Simulation summary

According to GGA-PBEsol, a step kink (close-packed steps, A/B alternating) on the (0001) surface of Ru (P6_3/mmc) (vicinal model: unreconstructed (-1 4 -3 25), interkink distance = 9.4 Å, terrace width = 8.3 Å, A and B steps averaged) (remark: the same calculation in r2SCAN+rVV10 missed its lab check) has an average distance between independent, thermally generated kinks as estimated at 25 °C of 47000 nm. According to r²SCAN-D4//ωB97X-D3(BJ), the ligand redistribution Nb(CH3)3F2(g) + Al(CH3)3(g) → Nb(CH3)4F(g) + Al(CH3)2F(g) (remark: not checked against measurements) has an enthalpy change at 298 K from the separated reactants to the singlet activated complex of step 2 of 2 of 21.6 kJ/mol. According to r²SCAN, a Zn atom (bonded to 4 O; 2.78 Å from the defect) at interstitial H (charge -1; as a hydroxyl; nearest metals Zn at 2.6 Å, Ga at 2.6 Å, Zn at 2.7 Å, Zn at 2.8 Å and Ga at 2.9 Å) in a-Ga-Zn-O (cation ratio Ga:Zn = 1:1) (remark: not checked against measurements; a learned potential made the glass; metals trap two of the electrons; without the cell's charged background, about 0.2 eV higher per unit of positive charge; with the core hole its sign may differ) has a Zn 1s binding energy shift in the initial-state approximation, relative to the Zn mean in the pristine film of -0.14 eV and an initial-state contribution to the Zn 1s binding energy shift, referenced to the same atom with no defect present of 0.06 eV. According to HSE06 on r²SCAN geometries, an O atom (bonded to 1 In and 2 Ga at 1.87 to 2.06 Å) in a-In–Ga–Zn–O with cation ratio In:Ga:Zn = 1:4:1 (melt-quench model no. 4, without defects) (remark: such values missed their lab check; a learned potential made the glass) has a ¹⁷O quadrupole coupling constant (C_Q) of 4.28 MHz. At the r²SCAN+rVV10 level, BaTiO3 (perovskite, 8 f.u. cell, 2 Na in place of Ba, 2 Ta in place of Ti) (one SQS supercell, lattice and ions fully relaxed) (remark: not checked against measurements) shows an E_form from 0.75 perovskite-type BaTiO3 and 0.25 perovskite-type NaTaO3 of 100.1 meV per formula unit. At the PBEsol on HSE06 geometries level, Al on Mg's site next to a vacancy of Mg in MgO (Fm-3m) (charge +1, spin 1, about C2v symmetry, nucleus: Mg with 6 O at 2.05 to 2.14 Å, 2.14 Å from the atom with the most spin, mean of 4 alike) shows a Voronoi atomic spin population ρ of -0.003 electrons. According to HSE, the Bi–C complex (BiSi–CSi) in Si (charge 0, spin 1/2, about C3v symmetry, nucleus: Si with 4 Si at 2.35 to 2.36 Å, 9.35 Å from the atom with the most spin, mean of 3 alike) has a Voronoi atomic spin population ρ of 0.004 electrons and a s-orbital spin population in the atom's PAW sphere of 0.001 electrons. At the level of a mean-field microkinetic model on rev-vdW-DF2 (worse than guessing on published processes), thermal ALD of Ir on Ir(100) using CpIr(COD) and NH3 (doses: 10 Pa for 2 s then 100 Pa for 10 s, with 5 s purges, cod: 1,5-cyclooctadiene) (remark: this model missed its lab check; the model has no sink for the precursor's carbon, so any that stays limits growth; rests on which adsorbates are assumed to crowd each other; the precursor may go on decomposing, so the real window may end far lower; near this end, the cycles swing, perhaps falsely, and their mean is taken) shows an onset temperature of the ALD window in a scan from 50 to 400 °C of 375 °C. According to r²SCAN, a native Al interstitial (Al_i) in alpha-Al2O3 (R-3c) (total spin moment of 1 μB in the +2 charge state and 0 μB in the +1 charge state) (remark: one charge is never the lowest (negative U)) has an offset ΔQ of the potential energy curve minima for charge states +2 and +1 of 1.81 amu^½ Å and a largest atomic displacement between the +2 and +1 charge states of 0.21 angstrom. According to ωB97M-V//r²SCAN+rVV10, the reaction Hf* + 4 F* + 2 PEt3(g) → Hf vacancy + HfF4(PEt3)2(g) at a top Hf atom (originally bonded to 6 F; already out on the surface, 6.3 Å from its lattice site) on F-covered monoclinic HfO2(-111), 18.3 F atoms/nm² (rebuilt surface geometry, in-plane cell area 1.31 nm²) (remark: not checked against measurements; the surface has many rebuilt forms, and lower ones may exist; the surface is metastable, as it has a lower form) has an overall ΔE per removed atom of 0.69 eV. According to ωB97X-D3(BJ), the product complex of the gas-phase abstraction RuH2(PF3)4 + OH → RuH(PF3)4 + H2O (doublet) has a ΔS(298 K, 1 bar) relative to separated reactants of -105.9 J/(mol K), a sum of Hirshfeld charges on the atoms of the first reactant of 0.11 e and an excess of spin-up over spin-down electrons on the first reactant's atoms of 1.00. At the r²SCAN level, Ru_Si at the (011) twin boundary of MnP-type NiSi (solute coverage of one atom per 0.66 nm²) (remark: not checked against measurements; may depend strongly on the coverage) shows a Rice-Wang embrittlement energy per solute atom, signed negative for embrittlers and positive for cohesion enhancers, solute at its lowest-energy site on either fracture surface of -0.37 eV, a W_sep(segregated) − W_sep(clean), solute at the lowest-energy site on either fracture surface of -0.09 J/m2 and a surface segregation energy from a substitutional site in bulk NiSi, solute at its most stable site on either fracture surface (negative if bound) of -0.57 eV. At the r²SCAN+rVV10 level, the reaction Si-OH + H2S → Si-SH + H2O of one molecule with one Si-OH bond in SiO2 glass with six Si atoms per OH group (represented by Si36O75H6) (r(Si–O) = 1.61 Å, θ(Si–O–H) = 125°, one bond selected for low ETS, attacked Si CN = 4 (O), leaving O CN = 1 (H) + 1 (Si)) (remark: this method missed its lab check on reaction energies; the glass is a bond-switching model) shows a ΔE_rxn (vs. free molecule + empty glass, by-product removed to the gas phase, negative = favourable) of 0.84 eV. According to HSE06 on r²SCAN geometries, an In atom (with a share of the trapped electrons; neighbours O at 2.16, 2.16, 2.26 and 2.54 Å; nearest metal Ga at 2.67 Å; 1.78 Å from the defect) at an O vacancy holding one H (charge -1; as H on metal; the missing O was bonded to 1 In and 2 Ga; nearest metals In at 1.8 Å, Ga at 1.8 Å, Ga at 2.4 Å, Zn at 2.8 Å and In at 2.9 Å) in amorphous In-Ga-Zn oxide (In:Ga:Zn = 2:3:1) (remark: such values missed their lab check, which had only other elements; a learned potential made the glass; metals trap two of the electrons, and in HSE06 such forms are almost never as stable as charge +1) has a nuclear quadrupole interaction constant C_Q(¹¹⁵In) of -417 MHz and an EFG asymmetry parameter η of 0.35. At the r²SCAN+rVV10 level, a single Hf adatom on bare GaN(10-10) (remark: a lower site may have been missed; the adatom is metastable, as it's lower once it enters or rearranges the surface) shows a d(ad–N), shortest, most stable site of 1.99 angstrom, a vertical adatom height in the most favourable adsorption site, referenced to the clean surface's outermost atom of 1.42 angstrom, a Bader charge in the ground-state adsorption site of 1.41 e and an adatom spin moment magnitude (Hirshfeld) at the preferred adsorption site of 0.75 μ_B. According to PBEsol on r²SCAN geometries, an extra Re atom in amorphous W64B20N16 (relaxed from the largest voids, mean over sites) (remark: the same calculation in r2SCAN missed its lab check; a learned potential made the glass; other atoms move most in some hops; single hops understate the barrier to diffusion) has a minimum migration energy for one hop of 2.27 eV and a solution energy at the saddle point of the lowest-barrier hop, relative to bulk Re of 2.91 eV. According to HSE06 on r²SCAN geometries, As-site O impurity at the Lomer edge dislocation with Ga core in GaAs (F-43m) (Burgers vector 1/2⟨110⟩, line along ⟨110⟩, glide plane (001), core structure: 5/7 ring, one defect per 16.0 Å of line) (remark: the same calculation in r2SCAN missed its lab check in Si; includes the potential of a charged line, which depends on the cell; the crystal between the cell's cores is strongly sheared) has an Eb to the dislocation (q = +1, Eb > 0 attractive) of 1.88 eV. At the RPBE + transition-state theory with a kT/h prefactor level, three-coordinated Si defect (2 × N, 1 × O neighbors) near the interface of Si(001) with Si2N2O (3.4 Å into the amorphous Si2N2O from interface 2, total charge 0, reaction: Si• + HF → Si-F + H) (remark: one path at one site in one model; the released atom ends up bonded, not free; an end point may not be fully relaxed; more than one step, with one saddle converged; not checked against measurements) shows a log10 of the reverse-reaction rate per second with zero-point vibrational energy correction, 125 °C of -8.4 and a log10 of the reverse-reaction rate per second with zero-point vibrational energy correction, 400 °C of 0.5. According to r²SCAN+rVV10 on rev-vdW-DF2 geometries, an ordered monolayer of the alcohol C10H5F17O (R-OH → RO* + H*, R = 1H,1H,2H,2H-perfluorodecyl, H* on a surface anion) on bare tetragonal SrTiO3(001), SrO-ended (1.65 molecules per nm², 1 per cell) (remark: not checked against measurements) has a reaction energy per molecule relative to the uncoated surface and gas-phase molecules (negative = favorable) of -2.57 eV. At the HSE level, the Fe–Hf complex (FeGa–HfGa) in beta-Ga2O3 (charge +1, spin 5/2, on the Ga site with 6 O at a mean 2.00 Å and the Ga site with 6 O at a mean 2.00 Å, about C1 symmetry, nucleus: O with 1 Ga at 1.85 Å, 1 Fe at 2.01 Å and 1 Hf at 2.01 Å, 2.01 Å from the atom with the most spin) shows an oxygen-17 hyperfine interaction tensor eigenvalue closest to zero of -9.20 MHz, an intermediate-magnitude principal value of the ¹⁷O hyperfine tensor of -10.3 MHz, an oxygen-17 hyperfine interaction tensor eigenvalue farthest from zero of -16.4 MHz and a core correction A1c to the ¹⁷O Fermi-contact hyperfine coupling of 2.61 MHz. At the harmonic transition-state theory on optB88-vdW//rev-vdW-DF2 level, the reaction AlH(CH3)2* → Al(CH3)2* + H* on Al-terminated RuAl(100) precovered with 1.9 tmm per nm² (1.07 nm² cell, tmm: trimethylenemethane) (remark: the same calculation in rev-vdW-DF2 missed its lab check on clean surfaces' barriers) shows a decadic logarithm of the forward rate coefficient in s⁻¹ at 200 °C of -1.9, a decadic logarithm of the forward rate coefficient in s⁻¹ at 300 °C of 0.9, a decadic logarithm of the forward rate coefficient in s⁻¹ at 400 °C of 2.8, a lg(k_rev/s⁻¹) at 300 °C, site-normalised, unit coverages of 7.0 and a common logarithm of the reaction probability per surface collision from the gas phase at 300 °C, layer blocking not included of -1.0. At the HSE06 on r²SCAN geometries level, an O atom (bonded to 3 Ga; 3.47 Å from the defect) at interstitial H (charge -1; as a hydroxyl; nearest metals Ga at 2.4 Å, Ga at 2.5 Å, Ga at 2.6 Å, Ga at 2.6 Å and Ga at 2.9 Å) in a-Ga-Zn-O (cation ratio Ga:Zn = 5:1) (remark: such values missed their lab check; a learned potential made the glass; metals trap two of the electrons; includes a lasting rearrangement of the glass) shows a ¹⁷O quadrupole coupling constant (C_Q) of 5.89 MHz. At the rev-vdW-DF2 level, Al(iPr-amd)(CH3) adsorbate on the Al-terminated (10-11) surface of Ni2Al3 (iPr-amd: N,N'-diisopropylacetamidinate) shows a max. C-N bond length (adsorbate) of 1.57 angstrom. At the r²SCAN level, an In atom (with a share of the trapped electrons; neighbours O at 2.15, 2.15, 2.22, 2.23 and 2.50 Å; nearest metal In at 2.98 Å; 2.0 Å from the defect) at an O vacancy with one H 4.1 Å away (charge -1; as H on metal; the missing O was bonded to 2 Ga and 1 Zn; the metals nearest to the vacant site are In at 2.0 Å, In at 2.1 Å, In at 2.4 Å, Ga at 2.8 Å and Ga at 3.5 Å) in InGaZnO4 with an amorphous structure (remark: not checked against measurements; a learned potential made the glass; it may ionize in a larger cell; metals trap two of the electrons, and in HSE06 such forms are almost never as stable as charge +1; without the cell's charged background, about 0.2 eV higher per unit of positive charge; with the core hole its sign may differ) shows an In 1s binding energy shift in the initial-state approximation, relative to the In mean in the pristine film of 0.14 eV and an initial-state contribution to the In 1s binding energy shift, referenced to the same atom with no defect present of 0.12 eV.